First-principles data

Q: What does r2SCAN shifted to the HSE06 gap give for Sr2CuTaO6 (Fm-3m)?
A: The 589 nm absorption coefficient due to k-conserving transitions is 0.00 per μm and the maximum theoretical PV efficiency for a 0.5-micrometer-thick absorber (direct absorption only) is 11.4 %.